{"compound": "intermetallic MnNi₂Co", "space_group": "I4/mmm, no. 139", "method": "PBEsol+SOC", "calculated band gap [eV]": 0.00}
{"compound": "magnesium lead zinc telluride (Mg₂PbZn₂Te₅)", "space_group": "I4̄m2, no. 119", "method": "HSE06", "calculated lowest direct bandgap [eV]": 2.173}
{"compound": "Fe2Ru9Cu", "space_group": "P4/mmm", "method": "SCAN", "remark": "doubtful: it includes the strain energy of another functional's geometry", "heat of formation [eV atom⁻¹]": 0.24}
{"compound": "intermetallic TaPd₄", "space_group": "I4/m, no. 87", "method": "MACE-MPA-0 (machine-learned potential)", "bulk modulus B [GPa]": 191}
{"compound": "Cs₂H₂Te", "space_group": "C2/c, no. 15", "system": "-1% biaxial strain in the (010) plane", "method": "r²SCAN", "calculated lowest direct bandgap [eV]": 3.283}
{"compound": "3R-molybdenum disulfide", "space_group": "R3m, no. 160", "system": "+4.5% shear strain between [1-100] and [0001]", "method": "LDA", "remark": "doubtful", "electron effective mass m* [mₑ]": 0.58, "expt.": "MoS2 (P63/mmc): electron mass = 0.85 m_e (approximate, electron-doped surface layer, density of order 1e13 cm-2, ARPES)"}
{"compound": "intermetallic CaYCu₄", "space_group": "F4̄3m, no. 216", "method": "PET-MAD-S 1.6 (machine-learned potential)", "G_H [GPa]": 19.07, "VRH-averaged elastic modulus E [GPa]": 52.88, "second-order elastic constant C11 [GPa]": 95.59, "second-order elastic constant C12 [GPa]": 68.67, "second-order elastic constant C44 [GPa]": 24.08, "isotropic Poisson ratio (VRH)": 0.387}
{"compound": "Zn₆S₃Se₂Te", "space_group": "R3m, no. 160", "system": "+4.5% shear strain between [0001] and [1-100]", "method": "PET-OMat-S (machine-learned potential)", "strain energy [meV/atom]": 3.397, "stress in shear [GPa]": 1.053}
{"compound": "CH₇P₇O₄", "space_group": "Pc, no. 7", "method": "HISS", "calculated lowest direct bandgap [eV]": 2.643, "hole effective mass m_h* harmonically averaged over directions [mₑ]": 1.528}
{"compound": "lanthanum chromium hydride (LaCrH₆)", "space_group": "R3̄m, no. 166", "method": "WC", "remark": "not the ground state", "net magnetic moment μ [μB per atom]": 0.38}
{"compound": "intermetallic PuAl₂", "space_group": "P6/mmm, no. 191", "method": "GGA-PBEsol", "remark": "not the ground state", "polycrystalline shear wave velocity [km/s]": 2.497, "Debye temperature from elastic constants [K]": 306.9}
{"compound": "silver copper selenide (Ag₃CuSe₂)", "space_group": "R32, no. 155", "system": "-1% biaxial strain in the (11-20) plane", "method": "BEEF-vdW", "mean atomic volume [Å³/atom]": 22.5}